Calculated properties

- RbSbS2 [P-1, No. 2], chromium-for-antimony substitution (Cr_Sb), most favourable growth environment for this defect, position 2i, (x, y, z) = (0.28, 0.99, 0.59): r²SCAN+rVV10 with HSE06 band edges (remark: further charges may be stable) defect formation energy at the valence band maximum (q = +3) 0.91 eV, defect formation energy at the valence band maximum (q = +2) 0.79 eV, defect formation energy at the valence band maximum (q = +1) 0.58 eV, defect formation energy at the valence band maximum (q = 0) 1.16 eV, defect formation energy at the valence band maximum (q = -1) 2.77 eV
- ZrOTe [P4/nmm, No. 129], chlorine-for-oxygen substitution (Cl_O), at the allowed chemical potentials that minimize its formation energy: r²SCAN+rVV10 with HSE06 band edges (remark: further charges may be stable) defect formation energy at the valence band maximum (q = +1) 1.85 eV, defect formation energy at the valence band maximum (q = 0) 3.10 eV
- ErKO2 [R-3m, No. 166], potassium on the erbium site (K_Er), at the allowed chemical potentials that minimize its formation energy: r²SCAN with HSE06 band edges (remark: further charges may be stable) defect formation energy at the valence band maximum (q = -1) 3.54 eV, defect formation energy at the valence band maximum (q = -2) 5.32 eV
- tetragonal LaVO4 [I41/amd], interstitial H, in the growth that favours it most: r²SCAN with HSE06 band edges defect formation energy at the valence band maximum (q = +1) -2.15 eV, defect formation energy at the valence band maximum (q = 0) 1.41 eV, defect formation energy at the valence band maximum (q = -1) 6.50 eV